We ran PBE0-D3(BJ)/SMD//B3LYP-D4 on aqueous Si-Si hydrolysis in SiGe modeled as the SiF3-Si(GeH3)3 cluster (3 further explicit waters, in pure water, an alternative to the lowest path found, associative path) (remark: this method missed its lab check) and found that its Gibbs energy of activation at 25 °C taken as the largest increase from the reactants or any preceding minimum is 75.8 kJ/mol.